Relaxed structures from a DFT study of SiHI2 adsorbed on Si/Ti-terminated Ti5Si3(0001)

They can include metastable forms and reference structures, such as a clean host or a free molecule. Learned potentials proposed many of the starting structures, and made any amorphous part.

A slab (HI2Si37Ti54, net moment 2.5 μB), relaxed in rev-vdW-DF2 with the first 48 atoms held:
94
Lattice="12.894 0 0 -6.447 11.1665 0 0 0 25" pbc="T T F"
Si 6.447 0.807 6
Si 2.525 1.458 6
Si 10.369 1.458 6
Ti 0 1.858 6
Ti 4.838 2.793 6
Ti 8.056 2.793 6
Si 0 4.529 6
Si 3.922 5.18 6
Si 8.972 5.18 6
Ti 6.447 5.58 6
Ti -1.609 6.515 6
Ti 1.609 6.515 6
Si 6.447 8.251 6
Si -2.525 8.902 6
Si 2.525 8.902 6
Ti 0 9.303 6
Ti -4.838 10.237 6
Ti 4.838 10.237 6
Ti 4.298 0 7.276
Ti 8.596 0 7.276
Ti -2.149 3.722 7.276
Ti 2.149 3.722 7.276
Ti -4.298 7.444 7.276
Ti 4.298 7.444 7.276
Ti 1.609 0.929 8.552
Ti 11.285 0.929 8.552
Ti 6.447 1.864 8.552
Si 3.922 2.264 8.552
Si 8.972 2.264 8.552
Si 0 2.915 8.552
Ti 4.838 4.651 8.552
Ti 8.056 4.651 8.552
Ti 0 5.586 8.552
Si -2.525 5.987 8.552
Si 2.525 5.987 8.552
Si 6.447 6.637 8.552
Ti -1.609 8.373 8.552
Ti 1.609 8.373 8.552
Ti 6.447 9.308 8.552
Si -3.922 9.709 8.552
Si 3.922 9.709 8.552
Si 0 10.36 8.552
Ti 4.298 0 9.829
Ti 8.596 0 9.829
Ti -2.149 3.722 9.829
Ti 2.149 3.722 9.829
Ti -4.298 7.444 9.829
Ti 4.298 7.444 9.829
Ti -0.003 1.824 11.039
Ti 4.866 10.257 11.039
Si 6.449 0.778 11.08
Si 2.553 1.474 11.133
Si 10.338 1.476 11.09
Ti 4.873 2.811 11.069
Ti 8.027 2.81 11.079
Si -0.001 4.48 11.119
Si 3.9 5.193 11.078
Si 8.997 5.192 11.08
Ti 6.449 5.541 11.069
Ti -1.581 6.529 11.086
Ti 1.584 6.53 11.089
Si 6.447 8.219 11.132
Si -2.563 8.924 11.117
Si 2.566 8.927 11.118
Ti 0.002 9.271 11.086
Ti -4.866 10.254 11.057
Ti 4.325 0.015 12.535
Ti 8.578 0.022 12.539
Ti 2.177 3.735 12.531
Ti 10.716 3.727 12.539
Ti 4.301 7.414 12.531
Ti 8.596 7.413 12.535
Ti 11.26 0.943 13.498
Ti 6.451 1.843 13.465
Ti 4.817 4.663 13.461
Ti 8.077 4.658 13.464
Ti 0.004 5.586 13.478
Ti -1.599 8.368 13.477
Ti 1.611 8.37 13.478
Ti 1.656 0.94 13.592
Si -0.001 2.911 13.568
Ti 6.461 9.263 13.591
Si -3.912 9.703 13.594
Si 3.926 9.712 13.568
Si 3.979 2.294 13.663
Si 8.931 2.288 13.697
Si -2.486 6.002 13.697
Si 2.493 6.005 13.703
Si 6.45 6.573 13.663
Si 0.005 10.319 13.697
Si 12.772 0.071 15.265
H 11.442 0.836 15.585
I 1.745 1.293 16.539
I 6.207 9.008 16.538

A slab (HI2Si37Ti54, net moment 1.6 μB), relaxed in rev-vdW-DF2 with the first 48 atoms held:
94
Lattice="12.894 0 0 -6.447 11.1665 0 0 0 25" pbc="T T F"
Si 6.447 0.807 6
Si 2.525 1.458 6
Si 10.369 1.458 6
Ti 0 1.858 6
Ti 4.838 2.793 6
Ti 8.056 2.793 6
Si 0 4.529 6
Si 3.922 5.18 6
Si 8.972 5.18 6
Ti 6.447 5.58 6
Ti -1.609 6.515 6
Ti 1.609 6.515 6
Si 6.447 8.251 6
Si -2.525 8.902 6
Si 2.525 8.902 6
Ti 0 9.303 6
Ti -4.838 10.237 6
Ti 4.838 10.237 6
Ti 4.298 0 7.276
Ti 8.596 0 7.276
Ti -2.149 3.722 7.276
Ti 2.149 3.722 7.276
Ti -4.298 7.444 7.276
Ti 4.298 7.444 7.276
Ti 1.609 0.929 8.552
Ti 11.285 0.929 8.552
Ti 6.447 1.864 8.552
Si 3.922 2.264 8.552
Si 8.972 2.264 8.552
Si 0 2.915 8.552
Ti 4.838 4.651 8.552
Ti 8.056 4.651 8.552
Ti 0 5.586 8.552
Si -2.525 5.987 8.552
Si 2.525 5.987 8.552
Si 6.447 6.637 8.552
Ti -1.609 8.373 8.552
Ti 1.609 8.373 8.552
Ti 6.447 9.308 8.552
Si -3.922 9.709 8.552
Si 3.922 9.709 8.552
Si 0 10.36 8.552
Ti 4.298 0 9.829
Ti 8.596 0 9.829
Ti -2.149 3.722 9.829
Ti 2.149 3.722 9.829
Ti -4.298 7.444 9.829
Ti 4.298 7.444 9.829
Ti 0 9.255 11.026
Ti 4.878 10.258 11.045
Si 2.542 1.477 11.079
Si 10.337 1.484 11.146
Ti -0.004 1.824 11.088
Ti 4.863 2.805 11.104
Ti 8.004 2.812 11.052
Si 0.005 4.492 11.096
Si 3.891 5.194 11.094
Si 8.998 5.197 11.086
Ti 6.447 5.557 11.075
Ti -1.588 6.527 11.074
Ti 1.578 6.53 11.085
Si 6.452 8.217 11.087
Si -2.558 8.919 11.095
Ti -4.861 10.251 11.07
Si 6.439 0.754 11.155
Si 2.566 8.914 11.152
Ti 4.238 0.036 12.526
Ti -2.131 3.741 12.526
Ti 2.163 3.712 12.548
Ti -4.299 7.444 12.536
Ti 4.317 7.419 12.531
Ti 2.171 11.162 12.487
Ti 8.018 4.665 13.447
Si -0.056 10.333 13.437
Ti 1.603 0.919 13.465
Si 8.923 2.34 13.531
Ti 4.845 4.662 13.475
Ti -0.007 5.593 13.471
Ti -1.599 8.338 13.459
Ti 6.471 9.329 13.456
Si 4.002 9.705 13.525
Ti 6.451 1.787 13.63
Ti 11.236 0.971 13.666
Si 3.964 2.297 13.722
Si 0.007 2.891 13.666
Si -2.514 5.992 13.666
Si 2.496 6.005 13.654
Si 6.451 6.62 13.682
Ti 1.657 8.421 13.679
Si -3.933 9.713 13.665
Si 8.348 0.174 14.886
H 7.219 1.013 15.584
I 10.465 0.912 16.429
I 1.477 8.949 16.412

A slab (HI2Si37Ti54, net moment 2.8 μB), relaxed in rev-vdW-DF2 with the first 48 atoms held:
94
Lattice="12.894 0 0 -6.447 11.1665 0 0 0 25" pbc="T T F"
Si 6.447 0.807 6
Si 2.525 1.458 6
Si 10.369 1.458 6
Ti 0 1.858 6
Ti 4.838 2.793 6
Ti 8.056 2.793 6
Si 0 4.529 6
Si 3.922 5.18 6
Si 8.972 5.18 6
Ti 6.447 5.58 6
Ti -1.609 6.515 6
Ti 1.609 6.515 6
Si 6.447 8.251 6
Si -2.525 8.902 6
Si 2.525 8.902 6
Ti 0 9.303 6
Ti -4.838 10.237 6
Ti 4.838 10.237 6
Ti 4.298 0 7.276
Ti 8.596 0 7.276
Ti -2.149 3.722 7.276
Ti 2.149 3.722 7.276
Ti -4.298 7.444 7.276
Ti 4.298 7.444 7.276
Ti 1.609 0.929 8.552
Ti 11.285 0.929 8.552
Ti 6.447 1.864 8.552
Si 3.922 2.264 8.552
Si 8.972 2.264 8.552
Si 0 2.915 8.552
Ti 4.838 4.651 8.552
Ti 8.056 4.651 8.552
Ti 0 5.586 8.552
Si -2.525 5.987 8.552
Si 2.525 5.987 8.552
Si 6.447 6.637 8.552
Ti -1.609 8.373 8.552
Ti 1.609 8.373 8.552
Ti 6.447 9.308 8.552
Si -3.922 9.709 8.552
Si 3.922 9.709 8.552
Si 0 10.36 8.552
Ti 4.298 0 9.829
Ti 8.596 0 9.829
Ti -2.149 3.722 9.829
Ti 2.149 3.722 9.829
Ti -4.298 7.444 9.829
Ti 4.298 7.444 9.829
Ti 0 1.826 11.049
Ti -4.858 10.249 11.039
Ti 4.858 10.249 11.04
Si 6.447 0.78 11.081
Si 2.553 1.474 11.145
Si 10.34 1.475 11.147
Ti 4.872 2.816 11.068
Ti 8.021 2.816 11.067
Si 0 4.482 11.116
Si 3.897 5.197 11.08
Si 8.996 5.197 11.079
Ti 6.447 5.548 11.075
Ti -1.581 6.53 11.088
Ti 1.581 6.53 11.086
Si 6.447 8.217 11.088
Si -2.561 8.923 11.112
Si 2.56 8.922 11.111
Ti 0 9.274 11.086
Ti 4.321 0.014 12.534
Ti 8.573 0.012 12.534
Ti 2.178 3.74 12.533
Ti 10.717 3.744 12.533
Ti 4.3 7.421 12.533
Ti 8.594 7.419 12.533
Ti 6.448 1.845 13.462
Ti 4.83 4.674 13.462
Ti 8.063 4.673 13.462
Ti 0.001 5.587 13.481
Ti -1.605 8.377 13.472
Ti 1.604 8.376 13.472
Ti 6.447 9.35 13.457
Ti 1.661 0.965 13.631
Ti 11.233 0.965 13.63
Si 0 2.92 13.581
Si -3.928 9.703 13.591
Si 3.928 9.703 13.593
Si 3.979 2.301 13.66
Si 8.917 2.301 13.656
Si -2.49 6.014 13.701
Si 2.492 6.013 13.698
Si 6.447 6.615 13.676
Si 0 10.324 13.7
H 0 0.07 14.076
Si 6.448 10.516 15.702
I 1.945 0.976 16.46
I 10.95 0.977 16.46

A slab (HI2Si37Ti54, net moment 1.3 μB), relaxed in rev-vdW-DF2 with the first 48 atoms held:
94
Lattice="12.894 0 0 -6.447 11.1665 0 0 0 25" pbc="T T F"
Si 6.447 0.807 6
Si 2.525 1.458 6
Si 10.369 1.458 6
Ti 0 1.858 6
Ti 4.838 2.793 6
Ti 8.056 2.793 6
Si 0 4.529 6
Si 3.922 5.18 6
Si 8.972 5.18 6
Ti 6.447 5.58 6
Ti -1.609 6.515 6
Ti 1.609 6.515 6
Si 6.447 8.251 6
Si -2.525 8.902 6
Si 2.525 8.902 6
Ti 0 9.303 6
Ti -4.838 10.237 6
Ti 4.838 10.237 6
Ti 4.298 0 7.276
Ti 8.596 0 7.276
Ti -2.149 3.722 7.276
Ti 2.149 3.722 7.276
Ti -4.298 7.444 7.276
Ti 4.298 7.444 7.276
Ti 1.609 0.929 8.552
Ti 11.285 0.929 8.552
Ti 6.447 1.864 8.552
Si 3.922 2.264 8.552
Si 8.972 2.264 8.552
Si 0 2.915 8.552
Ti 4.838 4.651 8.552
Ti 8.056 4.651 8.552
Ti 0 5.586 8.552
Si -2.525 5.987 8.552
Si 2.525 5.987 8.552
Si 6.447 6.637 8.552
Ti -1.609 8.373 8.552
Ti 1.609 8.373 8.552
Ti 6.447 9.308 8.552
Si -3.922 9.709 8.552
Si 3.922 9.709 8.552
Si 0 10.36 8.552
Ti 4.298 0 9.829
Ti 8.596 0 9.829
Ti -2.149 3.722 9.829
Ti 2.149 3.722 9.829
Ti -4.298 7.444 9.829
Ti 4.298 7.444 9.829
Ti 6.458 5.535 11.036
Ti -1.581 6.533 11.035
Si 6.456 0.758 11.124
Si 2.557 1.459 11.077
Si 10.35 1.466 11.079
Ti 0.006 1.819 11.09
Ti 4.875 2.8 11.09
Ti 8.041 2.806 11.073
Si -0.008 4.495 11.117
Si 9.024 5.207 11.128
Ti 1.552 6.552 11.065
Si 6.453 8.202 11.098
Si -2.548 8.922 11.064
Ti -0.006 9.272 11.06
Ti -4.868 10.247 11.08
Ti 4.87 10.242 11.082
Si 3.89 5.195 11.171
Si 2.538 8.923 11.156
Ti 8.652 0.01 12.548
Ti 2.124 3.626 12.514
Ti 10.762 3.674 12.533
Ti -4.28 7.508 12.513
Ti 4.307 7.505 12.49
Ti -2.162 11.163 12.539
Si 2.519 5.92 13.425
Ti -1.617 8.381 13.429
Ti 1.634 0.947 13.482
Ti 11.268 0.944 13.478
Ti 6.448 1.884 13.489
Ti 7.988 4.634 13.454
Ti -0.043 5.561 13.545
Si -2.586 5.954 13.499
Si 6.462 6.674 13.523
Ti 6.471 9.334 13.455
Si 0.028 10.375 13.56
Si 3.963 2.288 13.678
Si 8.937 2.291 13.689
Si -0.005 2.876 13.711
Ti 4.83 4.699 13.666
Ti 1.711 8.367 13.742
Si -3.936 9.744 13.709
Si 3.985 9.745 13.71
Si 2.751 6.801 15.633
I -0.328 7.442 15.696
I 4.985 5.447 16.39
H 2.009 5.774 16.46

A slab (HI2Si37Ti54, net moment 2.2 μB), relaxed in rev-vdW-DF2 with the first 48 atoms held:
94
Lattice="12.894 0 0 -6.447 11.1665 0 0 0 25" pbc="T T F"
Si 6.447 0.807 6
Si 2.525 1.458 6
Si 10.369 1.458 6
Ti 0 1.858 6
Ti 4.838 2.793 6
Ti 8.056 2.793 6
Si 0 4.529 6
Si 3.922 5.18 6
Si 8.972 5.18 6
Ti 6.447 5.58 6
Ti -1.609 6.515 6
Ti 1.609 6.515 6
Si 6.447 8.251 6
Si -2.525 8.902 6
Si 2.525 8.902 6
Ti 0 9.303 6
Ti -4.838 10.237 6
Ti 4.838 10.237 6
Ti 4.298 0 7.276
Ti 8.596 0 7.276
Ti -2.149 3.722 7.276
Ti 2.149 3.722 7.276
Ti -4.298 7.444 7.276
Ti 4.298 7.444 7.276
Ti 1.609 0.929 8.552
Ti 11.285 0.929 8.552
Ti 6.447 1.864 8.552
Si 3.922 2.264 8.552
Si 8.972 2.264 8.552
Si 0 2.915 8.552
Ti 4.838 4.651 8.552
Ti 8.056 4.651 8.552
Ti 0 5.586 8.552
Si -2.525 5.987 8.552
Si 2.525 5.987 8.552
Si 6.447 6.637 8.552
Ti -1.609 8.373 8.552
Ti 1.609 8.373 8.552
Ti 6.447 9.308 8.552
Si -3.922 9.709 8.552
Si 3.922 9.709 8.552
Si 0 10.36 8.552
Ti 4.298 0 9.829
Ti 8.596 0 9.829
Ti -2.149 3.722 9.829
Ti 2.149 3.722 9.829
Ti -4.298 7.444 9.829
Ti 4.298 7.444 9.829
Ti 8.02 2.803 11.046
Ti 6.434 5.528 11.021
Ti 1.573 6.535 11.048
Si 6.453 0.756 11.142
Si 2.56 1.475 11.112
Si 10.332 1.488 11.119
Ti -0.001 1.846 11.078
Ti 4.868 2.806 11.052
Si -0.01 4.514 11.105
Si 8.987 5.18 11.099
Ti -1.603 6.536 11.106
Si 6.432 8.2 11.125
Si -2.545 8.926 11.139
Si 2.55 8.913 11.083
Ti 0.005 9.258 11.074
Ti -4.882 10.243 11.086
Ti 4.872 10.261 11.102
Si 3.872 5.2 11.15
Ti -4.292 7.45 12.414
Ti 2.099 3.708 12.529
Ti -2.137 3.752 12.547
Ti 4.27 7.494 12.529
Ti -2.143 11.15 12.531
Ti 2.203 11.116 12.539
Ti 1.544 0.935 13.462
Ti 11.31 0.926 13.478
Ti 6.442 1.862 13.533
Si 8.993 2.238 13.55
Ti 4.832 4.63 13.539
Ti 8.049 4.625 13.519
Ti -0.004 5.598 13.524
Si 2.557 5.96 13.541
Si 6.428 6.611 13.47
Ti 1.661 8.389 13.512
Si 3.885 2.244 13.562
Si -2.556 5.998 13.649
Ti -1.626 8.417 13.633
Ti 6.493 9.202 13.586
Si -3.944 9.763 13.606
Si 0.025 10.391 13.59
Si -0.02 2.907 13.701
Si 4.001 9.73 13.743
Si -4.011 7.709 15.034
H -2.556 8.402 15.319
I 6.45 3.718 15.711
I 0.181 7.425 15.702
